{"compound": "polar orthorhombic zirconium oxide", "system": "Pd dopant on a Zr site (Pd_Zr)", "method": "HSE06", "shortest Pd–O separation, defect charge +2 [Å]": 1.92, "distance of the Pd atom from the lattice site, charge +2 [Å]": 0.53, "shortest Pd–O separation, defect charge +1 [Å]": 1.94, "distance of the Pd atom from the lattice site, charge +1 [Å]": 0.40, "shortest Pd–O separation, defect charge 0 [Å]": 1.96, "distance of the Pd atom from the lattice site, charge 0 [Å]": 0.35}
{"compound": "cassiterite (tin(IV) oxide)", "system": "interstitial Pd (Pd_i)", "method": "r2SCAN", "shortest Pd–O separation, defect charge +4 [Å]": 1.95, "shortest Pd–O separation, defect charge +3 [Å]": 1.95, "shortest Pd–O separation, defect charge +2 [Å]": 1.97, "shortest Pd–O separation, defect charge +1 [Å]": 2.04}